First-principles data

When a C atom (bonded to 4 Si at 1.81 to 1.91 Å; bonded to the added Si; 2.3 Å into the 4H-SiC from the interface) at Si on C's site (charge +2; 2.6 Å into the 4H-SiC from the interface) in a stack of SiO$_2$ on (11-20) 4H-SiC is calculated with r²SCAN ΔSCF on HSE06 geometries (remark: atoms' shifts narrowly missed their lab check; one small model of the interface; includes a wider rearrangement of the stack; atoms move off their sites; not converged with the cell's size), the C 1s core-level shift (CLS) referenced to the same atom in the defect-free cell is 0.76 eV.